First-principles data

Within HSE06, Be on Ga's site next to Fe on Ga's site in wurtzite GaN (P63mc) (remark: shallow levels aren't counted) is found to have a highest thermodynamically stable charge state of 1 e and a most negative thermodynamically stable charge state of -2 e.

The (001) surface of alpha-MoSi2 (I4/mmm) (ending in Si over Mo) was studied in r2SCAN, where its mean of the two principal surface stresses (tension positive) equals 0.0 N/m.

A (110)-oriented surface of Y₂MgMnO₆ (yttrium magnesium manganese oxide) (C2/m) (half a plane of Mg termination above O, from the bulk band edges) was studied in r2SCAN+U, where its IP equals 4.9 eV.

The (11-1) surface of Sr5Ge2N6 (C2/c) (ending in Sr over N, from the bulk band edges) was studied in r2SCAN, where its IP equals 2.5 eV.